Task: estimate the r²SCAN+U result for CsFeO2 (Ima2).
Answer: mass density 4.93 g/cm³ and energy relative to competing phases -106 meV per atom

Task: estimate the r2SCAN meta-GGA result for BeCaMnP₂ (P2₁/c, #14).
Answer: mass density 3.11 g/cm³, energy relative to competing phases 24 meV per atom and atomisation energy per atom 4.08 eV atom⁻¹

Q: What does DFT (PBEsol) give for half-Heusler CuMgSb?
A: The total magnetic moment per atom is 0.00 μB per atom.

Task: estimate the r2SCAN meta-GGA result for Pd₅V (I4₁/amd, #141).
Answer: modulus of rigidity (G) 68 GPa and elastic modulus 181 GPa

Q: What does HSE06 hybrid DFT give for beryllium phosphorus nitride (BeP₂N₄) (I-4, #82)?
A: The computed band gap is 4.39 eV.

Q: What does r²SCAN+rVV10 give for Se₄SiZr (P2₁/c, #14)?
A: The atomic volume is 26.4 Å3/atom.

Q: What does r²SCAN+U give for CoO₅ScZr (Pbam, #55)?
A: The total magnetic moment per atom is 0.00 μB per atom.

Task: estimate the r2SCAN meta-GGA result for the (001) surface plane of strontium peroxide (SrO₂) (C2, #5).
Answer: VBM depth below vacuum 6.25 eV

Q: What does r2SCAN meta-GGA give for IrPaY (Pnma, #62)?
A: The modulus of rigidity (G) is 41 GPa and the elastic modulus is 109 GPa.

Q: What does r²SCAN+rVV10 give for KBi2VO6 (Cc) (remark: with spin-orbit coupling)?
A: The energy relative to competing phases is 31 meV per atom.

Task: estimate the r2SCAN meta-GGA result for La3RuPb (Cmcm).
Answer: H₂ mass uptake (step 1) 0.56 %

Q: What does r2SCAN meta-GGA give for Al₂AuMnRh (I4mm, #107)?
A: The total magnetic moment per atom is 0.00 μB per atom.

Q: What does r2SCAN meta-GGA give for sodium tetratungstate (Na₂W₄O₁₃) (P2₁, #4)?
A: The mass density is 6.35 g/cm³ and the atomisation energy per atom is 5.97 eV atom⁻¹.

Task: estimate the r²SCAN+U result for Na3CoO4 (Pmn21).
Answer: largest atom-resolved magnetic moment 2.41 Bohr magnetons, saturation magnetization 0.40 T and energy gain of the FM state over the most stable alternative spin configuration 2 meV per magnetic atom

Q: What does r2SCAN meta-GGA give for AlTi3N5 (I-4m2)?
A: The atomic volume is 10.4 Å3/atom.

Task: estimate the r2SCAN meta-GGA result for B₂In₃Ti₄ (P6₃/mmc, #194).
Answer: mass density 5.92 g/cm³, energy relative to competing phases 184 meV per atom, atomisation energy per atom 4.63 eV atom⁻¹ and DOS at EF 0.67 per eV per atom

Task: estimate the r2SCAN meta-GGA result for ordered In₀.₈Al₀.₂N (P2₁, #4).
Answer: atomic volume 14.4 Å3/atom

Task: estimate the r²SCANh result for Ba4Sm4Zn4Mn2Fe2O21 (P-4m2).
Answer: formation energy per atom -2.63 eV atom⁻¹

Q: What does HSE06 hybrid DFT give for AuKSe₂ (P4/mbm, #127)?
A: The computed minimum direct energy gap is 1.90 eV.

Task: estimate the HSE06 hybrid DFT result for BiFO₃Ru (Cc, #9).
Answer: computed band gap 1.41 eV

Task: estimate the r2SCAN meta-GGA result for PtGa2 (P4/n).
Answer: modulus of rigidity (G) 34 GPa and elastic modulus 94 GPa

Q: What does r2SCAN meta-GGA give for CSn₂ (P-3m1, #164) (remark: the magnetic order is undecided)?
A: The largest atom-resolved magnetic moment is 0.20 Bohr magnetons, the saturation magnetization is 0.00 T, the absolute value of the spin polarization at EF is 0.00 % and the energy gain of the FM state over the most stable alternative spin configuration is -1 meV per magnetic atom.

Q: What does r2SCAN meta-GGA give for MgNi₅Sc (P1, #1)?
A: The formation energy per atom is -0.30 eV atom⁻¹.

Q: What does r2SCAN meta-GGA give for manganese orthosilicate (Mn₂SiO₄) (I-42d, #122)?
A: The modulus of rigidity (G) is 26 GPa and the elastic modulus is 74 GPa.
Measurements on Mn2SiO4 (olivine, Pnma) find a shear modulus of 54 GPa (single crystal, 298 K, isotropic average).